We ran r2SCAN on SrCuAs2 (Cmcm) and found that its bare conduction-electron plasma energy Ep is 5.51 eV, its minimum unscreened plasma energy over polarizations is 1.39 eV, its energy of the lowest plasmon mode is 14.28 eV, its fraction of incident sunlight absorbed by an opaque specimen is 45 %, its visible light transmission (VLT) through a 10 nm film is 49 % and its width of the photon-energy range with hyperbolic dispersion is 1.12 eV. When Ag3Ga (P-6m2) is calculated with r2SCAN, the bare conduction-electron plasma energy Ep is 7.43 eV, the minimum unscreened plasma energy over polarizations is 7.27 eV, the energy of the lowest plasmon mode is 8.70 eV, the quasi-static Q_LSPR (−ε1/ε2) at 633 nm is 2.7, the fraction of incident sunlight absorbed by an opaque specimen is 17 % and the visible light transmission (VLT) through a 10 nm film is 34 %. When Pd6Ge2Sb (P-62m) is calculated with r2SCAN, the bare conduction-electron plasma energy Ep is 4.26 eV, the minimum unscreened plasma energy over polarizations is 4.14 eV, the energy of the lowest plasmon mode is 14.96 eV, the quasi-static Q_LSPR (−ε1/ε2) at 633 nm is 0.09, the fraction of incident sunlight absorbed by an opaque specimen is 40 % and the visible light transmission (VLT) through a 10 nm film is 22 %. We ran r2SCAN on SrRh2SiAs (I4mm) and found that its bare conduction-electron plasma energy Ep is 3.43 eV, its minimum unscreened plasma energy over polarizations is 3.31 eV, its energy of the lowest plasmon mode is 15.94 eV, its fraction of incident sunlight absorbed by an opaque specimen is 49 %, its visible light transmission (VLT) through a 10 nm film is 31 % and its width of the photon-energy range with hyperbolic dispersion is 0.00 eV. We ran r2SCAN on V4W (R-3m) and found that its bare conduction-electron plasma energy Ep is 5.47 eV, its minimum unscreened plasma energy over polarizations is 4.98 eV, its energy of the lowest plasmon mode is 10.77 eV, its fraction of incident sunlight absorbed by an opaque specimen is 36 %, its visible light transmission (VLT) through a 10 nm film is 19 % and its width of the photon-energy range with hyperbolic dispersion is 0.00 eV. When La2IrBr (R-3m) is calculated with r2SCAN+rVV10, the bare conduction-electron plasma energy Ep is 2.43 eV, the minimum unscreened plasma energy over polarizations is 1.09 eV, the energy of the lowest plasmon mode is 5.45 eV, the fraction of incident sunlight absorbed by an opaque specimen is 60 %, the visible light transmission (VLT) through a 10 nm film is 61 % and the width of the photon-energy range with hyperbolic dispersion is 0.00 eV. When VNiRuGa (I-4m2) is calculated with r2SCAN, the bare conduction-electron plasma energy Ep is 1.55 eV, the minimum unscreened plasma energy over polarizations is 1.14 eV, the energy of the lowest plasmon mode is 18.08 eV, the fraction of incident sunlight absorbed by an opaque specimen is 40 %, the visible light transmission (VLT) through a 10 nm film is 10 % and the width of the photon-energy range with hyperbolic dispersion is 0.00 eV. We ran r2SCAN on La2Pd3Ge3 (Pmmn) and found that its bare conduction-electron plasma energy Ep is 3.60 eV, its minimum unscreened plasma energy over polarizations is 2.80 eV, its energy of the lowest plasmon mode is 12.99 eV, its fraction of incident sunlight absorbed by an opaque specimen is 47 %, its visible light transmission (VLT) through a 10 nm film is 41 % and its width of the photon-energy range with hyperbolic dispersion is 0.00 eV. When AmPd2 (Fd-3m) is calculated with r2SCAN, the bare conduction-electron plasma energy Ep is 2.86 eV, the energy of the lowest plasmon mode is 8.88 eV, the fraction of incident sunlight absorbed by an opaque specimen is 43 %, the visible light transmission (VLT) through a 10 nm film is 20 % and the interband ε2 averaged over 800–2500 nm is 32. When ScTi2Pt9 (P4/mmm) is calculated with r2SCAN, the bare conduction-electron plasma energy Ep is 3.11 eV, the minimum unscreened plasma energy over polarizations is 2.97 eV, the energy of the lowest plasmon mode is 11.50 eV, the fraction of incident sunlight absorbed by an opaque specimen is 40 %, the visible light transmission (VLT) through a 10 nm film is 9 % and the width of the photon-energy range with hyperbolic dispersion is 0.00 eV. When YAg3Al2 (Cmmm) is calculated with r2SCAN, the bare conduction-electron plasma energy Ep is 5.37 eV, the minimum unscreened plasma energy over polarizations is 5.07 eV, the energy of the lowest plasmon mode is 11.16 eV, the quasi-static Q_LSPR (−ε1/ε2) at 633 nm is 0.06, the fraction of incident sunlight absorbed by an opaque specimen is 41 % and the visible light transmission (VLT) through a 10 nm film is 33 %. We ran r2SCAN on RhAuAl2 (Cm) and found that its bare conduction-electron plasma energy Ep is 3.87 eV, its minimum unscreened plasma energy over polarizations is 2.84 eV, its energy of the lowest plasmon mode is 18.15 eV, its fraction of incident sunlight absorbed by an opaque specimen is 48 %, its visible light transmission (VLT) through a 10 nm film is 24 % and its width of the photon-energy range with hyperbolic dispersion is 0.00 eV. We ran r2SCAN on YRh3Ge2 (P6/mmm) and found that its bare conduction-electron plasma energy Ep is 5.14 eV, its minimum unscreened plasma energy over polarizations is 2.69 eV, its energy of the lowest plasmon mode is 18.25 eV, its quasi-static Q_LSPR (−ε1/ε2) at 633 nm is 0.27, its fraction of incident sunlight absorbed by an opaque specimen is 39 % and its visible light transmission (VLT) through a 10 nm film is 33 %. When MgNb3Ir4 (P4/mmm) is calculated with r2SCAN, the bare conduction-electron plasma energy Ep is 6.58 eV, the minimum unscreened plasma energy over polarizations is 6.03 eV, the energy of the lowest plasmon mode is 13.29 eV, the fraction of incident sunlight absorbed by an opaque specimen is 37 %, the visible light transmission (VLT) through a 10 nm film is 14 % and the width of the photon-energy range with hyperbolic dispersion is 0.00 eV. We ran r2SCAN on PdPt2Au8 (C2/m) and found that its bare conduction-electron plasma energy Ep is 5.54 eV, its minimum unscreened plasma energy over polarizations is 5.00 eV, its energy of the lowest plasmon mode is 23.82 eV, its quasi-static Q_LSPR (−ε1/ε2) at 633 nm is 0.45, its fraction of incident sunlight absorbed by an opaque specimen is 33 % and its visible light transmission (VLT) through a 10 nm film is 27 %. When CaAu2In3 (Pmc2_1) is calculated with r2SCAN, the bare conduction-electron plasma energy Ep is 4.33 eV, the minimum unscreened plasma energy over polarizations is 3.01 eV, the energy of the lowest plasmon mode is 11.14 eV, the quasi-static Q_LSPR (−ε1/ε2) at 633 nm is 0.80, the fraction of incident sunlight absorbed by an opaque specimen is 27 % and the visible light transmission (VLT) through a 10 nm film is 20 %. We ran r2SCAN on Mg2Zn3Al2 (C2/m) and found that its bare conduction-electron plasma energy Ep is 8.62 eV, its minimum unscreened plasma energy over polarizations is 7.77 eV, its energy of the lowest plasmon mode is 13.07 eV, its quasi-static Q_LSPR (−ε1/ε2) at 633 nm is 0.90, its fraction of incident sunlight absorbed by an opaque specimen is 14 % and its visible light transmission (VLT) through a 10 nm film is 10 %. When TaW3Mo4 (Pmmm) is calculated with r2SCAN, the bare conduction-electron plasma energy Ep is 7.16 eV, the energy of the lowest plasmon mode is 12.29 eV, the quasi-static Q_LSPR (−ε1/ε2) at 633 nm is 0.06, the fraction of incident sunlight absorbed by an opaque specimen is 36 %, the visible light transmission (VLT) through a 10 nm film is 19 % and the width of the photon-energy range with hyperbolic dispersion is 0.00 eV. We ran r2SCAN on Mg4Pd2InAl (P-6m2) and found that its bare conduction-electron plasma energy Ep is 6.14 eV, its minimum unscreened plasma energy over polarizations is 4.44 eV, its energy of the lowest plasmon mode is 13.33 eV, its quasi-static Q_LSPR (−ε1/ε2) at 633 nm is 0.35, its fraction of incident sunlight absorbed by an opaque specimen is 35 % and its visible light transmission (VLT) through a 10 nm film is 28 %. We ran r2SCAN on Ca2Pt4P3 (I-4m2) and found that its bare conduction-electron plasma energy Ep is 3.03 eV, its minimum unscreened plasma energy over polarizations is 1.95 eV, its fraction of incident sunlight absorbed by an opaque specimen is 50 %, its visible light transmission (VLT) through a 10 nm film is 34 % and its interband ε2 averaged over 800–2500 nm is 21. We ran r2SCAN on Ba4LaTa3O12 (Im-3m) and found that its bare conduction-electron plasma energy Ep is 3.00 eV, its energy of the lowest plasmon mode is 1.38 eV, its transparency bandwidth above the plasmon resonance is 0.00 eV, its fraction of incident sunlight absorbed by an opaque specimen is 73 %, its visible light transmission (VLT) through a 10 nm film is 96 % and its interband ε2 averaged over 800–2500 nm is 0.69. We ran r2SCAN on HfZrGe (I4/mmm) and found that its bare conduction-electron plasma energy Ep is 4.14 eV, its minimum unscreened plasma energy over polarizations is 3.31 eV, its energy of the lowest plasmon mode is 17.50 eV, its fraction of incident sunlight absorbed by an opaque specimen is 44 %, its visible light transmission (VLT) through a 10 nm film is 25 % and its width of the photon-energy range with hyperbolic dispersion is 0.00 eV. When Ba2CaPt2 (Immm) is calculated with r2SCAN, the bare conduction-electron plasma energy Ep is 3.24 eV, the minimum unscreened plasma energy over polarizations is 2.70 eV, the energy of the lowest plasmon mode is 6.30 eV, the quasi-static Q_LSPR (−ε1/ε2) at 633 nm is 0.07, the fraction of incident sunlight absorbed by an opaque specimen is 54 % and the visible light transmission (VLT) through a 10 nm film is 44 %. We ran r2SCAN on SrPd4As2 (Cmmm) and found that its bare conduction-electron plasma energy Ep is 4.27 eV, its minimum unscreened plasma energy over polarizations is 4.06 eV, its energy of the lowest plasmon mode is 12.44 eV, its quasi-static Q_LSPR (−ε1/ε2) at 633 nm is 0.08, its fraction of incident sunlight absorbed by an opaque specimen is 43 % and its visible light transmission (VLT) through a 10 nm film is 36 %.